| Formula | Symmetry | System | Method | Remark | Result |
|---|---|---|---|---|---|
| CsKCdSn | Amm2 | neutral Cd-on-Sn antisite (site 2 of 2), 32-atom cell | DFT (r2SCAN) | - | average outward displacement of the defect's nearest neighbors -0.020 Å; largest atomic shift in the host crystal 0.345 Å |
| rhombohedral Ti3VWC5 | R3m | neutral titanium vacancy defect (Va_Ti) (site 3 of 3), 40-atom cell | DFT (r2SCAN) | - | average outward displacement of the defect's nearest neighbors 0.061 Å; largest atomic shift in the host crystal 0.103 Å |
| orthorhombic Sr2LaNbN4 | Pmn21 | neutral nitrogen vacancy defect (v_N) (site 2 of 3), 32-atom cell | DFT (r2SCAN) | doubtful: the result may have an error that comes from the set-up or the analysis | average outward displacement of the defect's nearest neighbors 0.193 Å |
| cubic ordered Rb0.75K0.25H | Pm-3m | neutral potassium vacancy defect (v_K), 32-atom cell | DFT (r2SCAN) | - | average outward displacement of the defect's nearest neighbors 0.304 Å; largest atomic shift in the host crystal 0.304 Å |
| monoclinic ordered MoS0.5Se0.5Te | Pm | neutral antisite sulfur on the molybdenum sublattice (S_Mo) (next to 1 S, 1 Se and 4 Te), 36-atom cell | r²SCAN+rVV10 | - | average outward displacement of the defect's nearest neighbors 0.066 Å; largest atomic shift in the host crystal 0.195 Å |
| rhombohedral Hf2V3Rh | R-3m | neutral antisite rhodium on the vanadium sublattice (Rh_V), 24-atom cell | DFT (r2SCAN) | - | average outward displacement of the defect's nearest neighbors 0.015 Å; largest atomic shift in the host crystal 0.065 Å |
| orthorhombic SnAl2O4 | Ama2 | neutral antisite tin on the aluminum sublattice (Sn_Al), 42-atom cell | hybrid DFT (HSE06) | - | average outward displacement of the defect's nearest neighbors 0.196 Å; largest atomic shift in the host crystal 0.589 Å |
| Ti3Mo2Ni | P4/mmm | neutral Mo vacancy, 24-atom cell | DFT (r2SCAN) | doubtful: the result may have an error that comes from the set-up or the analysis | average outward displacement of the defect's nearest neighbors -0.002 Å |
| ScPdNi2 | P4/mmm | neutral Pd vacancy, 32-atom cell | DFT (PBEsol) | - | average outward displacement of the defect's nearest neighbors -0.044 Å; largest atomic shift in the host crystal 0.120 Å |
| monoclinic MnFePdNi | Cm | neutral palladium vacancy defect (v_Pd), 32-atom cell | DFT (PBEsol) | - | average outward displacement of the defect's nearest neighbors -0.043 Å; largest atomic shift in the host crystal 0.069 Å |
| rhombohedral Al4HfZr2C6 | R3m | neutral hafnium vacancy defect (v_Hf), 52-atom cell | DFT (r2SCAN) | - | average outward displacement of the defect's nearest neighbors 0.096 Å; largest atomic shift in the host crystal 0.146 Å |
| hexagonal Ta2AgAl3 | P63/mmc | neutral silver vacancy defect (v_Ag), 36-atom cell | DFT (r2SCAN) | - | average outward displacement of the defect's nearest neighbors -0.210 Å; largest atomic shift in the host crystal 0.232 Å |
| tetragonal NiAgCu2 | I4/mmm | neutral antisite copper on the silver sublattice (Cu_Ag), 32-atom cell | DFT (r2SCAN) | - | average outward displacement of the defect's nearest neighbors -0.065 Å; largest atomic shift in the host crystal 0.069 Å |
| trigonal HfPd3Ga2 | P-3m1 | neutral gallium vacancy defect (v_Ga) (next to 6 Hf and 8 Pd), 36-atom cell | DFT (r2SCAN) | - | average outward displacement of the defect's nearest neighbors -0.121 Å; largest atomic shift in the host crystal 1.118 Å |
| monoclinic ordered Hf0.375Zr0.375Ti0.25N | Cm | neutral nitrogen vacancy defect (v_N) (next to 4 Hf, 1 Ti and 1 Zr), 48-atom cell | DFT (r2SCAN) | - | average outward displacement of the defect's nearest neighbors 0.043 Å; largest atomic shift in the host crystal 0.068 Å |
| monoclinic GeSi5C5Sn | P2 | neutral silicon vacancy defect (v_Si) (site 2 of 3), 24-atom cell | DFT (r2SCAN) | - | average outward displacement of the defect's nearest neighbors -0.408 Å; largest atomic shift in the host crystal 1.835 Å |
| inverse Heusler Fe2NiGa | - | neutral iron vacancy defect (v_Fe) (next to 4 Fe and 4 Ni), 32-atom cell | DFT (PBEsol) | - | average outward displacement of the defect's nearest neighbors -0.017 Å; largest atomic shift in the host crystal 0.027 Å |
| tetragonal Ir2CuZn | P4mm | neutral copper vacancy defect (v_Cu), 32-atom cell | DFT (r2SCAN) | - | average outward displacement of the defect's nearest neighbors -0.014 Å; largest atomic shift in the host crystal 0.046 Å |
| Ga5Al2As5Sb2 | Cm | neutral As vacancy (site 4 of 5), 42-atom cell | DFT (r2SCAN) | - | average outward displacement of the defect's nearest neighbors -0.218 Å; largest atomic shift in the host crystal 0.561 Å |
| YScCu | P31m | neutral Cu vacancy (3-fold site), 27-atom cell | DFT (r2SCAN) | - | average outward displacement of the defect's nearest neighbors -0.407 Å; largest atomic shift in the host crystal 0.415 Å |
| SrCo2GeN | Cmcm | neutral Co vacancy, 30-atom cell | DFT (r2SCAN) | doubtful | average outward displacement of the defect's nearest neighbors 0.283 Å; largest atomic shift in the host crystal 0.284 Å |
| orthorhombic ordered Sn0.5Ge0.25Si0.25 | Ama2 | neutral antisite silicon on the germanium sublattice (Si_Ge), 32-atom cell | DFT (r2SCAN) | - | average outward displacement of the defect's nearest neighbors -0.036 Å; largest atomic shift in the host crystal 0.039 Å |
| orthorhombic CaNi5Al7 | Imm2 | neutral aluminum vacancy defect (v_Al) (next to 8 Al, 1 Ca and 5 Ni), 26-atom cell | DFT (r2SCAN) | - | average outward displacement of the defect's nearest neighbors -0.007 Å; largest atomic shift in the host crystal 0.193 Å |
| tetragonal FePtNi2 | I4/mmm | neutral nickel vacancy defect (v_Ni) (site 2 of 2), 48-atom cell | DFT (r2SCAN) | - | average outward displacement of the defect's nearest neighbors -0.020 Å; largest atomic shift in the host crystal 0.055 Å |
| hexagonal ordered Cs0.5Rb0.5LaO2 | P-6m2 | neutral cesium vacancy defect (v_Cs), 32-atom cell | DFT (r2SCAN) | - | average outward displacement of the defect's nearest neighbors 0.117 Å; largest atomic shift in the host crystal 0.118 Å |
| FeCo6Ge | P-6m2 | neutral Fe-on-Co antisite (site 1 of 2), 24-atom cell | DFT (r2SCAN) | doubtful: the cells may differ in a second way, such as a distortion that only some of them made, so their differences needn't come from the stated change | average outward displacement of the defect's nearest neighbors 0.019 Å; largest atomic shift in the host crystal 0.154 Å |
| trigonal manganese silicon telluride | P-31c | neutral tellurium vacancy defect (v_Te), 44-atom cell | DFT (r2SCAN) | not the ground state | average outward displacement of the defect's nearest neighbors 0.067 Å; largest atomic shift in the host crystal 0.443 Å |
| monoclinic Pt7Ag5 | C2/m | neutral platinum vacancy defect (v_Pt) (next to 6 Ag and 6 Pt), 36-atom cell | DFT (r2SCAN) | - | average outward displacement of the defect's nearest neighbors -0.035 Å; largest atomic shift in the host crystal 0.079 Å |
| monoclinic AgSAsO | P21 | neutral silver vacancy defect (v_Ag) (site 2 of 2), 32-atom cell | DFT (r2SCAN) | - | average outward displacement of the defect's nearest neighbors -0.186 Å; largest atomic shift in the host crystal 0.676 Å |
| HfTiMn4 | F-43m | neutral Mn-on-Hf antisite, 24-atom cell | DFT (r2SCAN) | doubtful | average outward displacement of the defect's nearest neighbors -0.053 Å; largest atomic shift in the host crystal 0.066 Å |
| hexagonal Nb2MoN3 | P-6m2 | neutral molybdenum vacancy defect (v_Mo), 48-atom cell | DFT (r2SCAN) | - | average outward displacement of the defect's nearest neighbors 0.070 Å; largest atomic shift in the host crystal 0.090 Å |
| trigonal Mg6RhIn2 | P31m | neutral antisite rhodium on the indium sublattice (Rh_In), 54-atom cell | DFT (r2SCAN) | - | average outward displacement of the defect's nearest neighbors -0.177 Å; largest atomic shift in the host crystal 0.273 Å |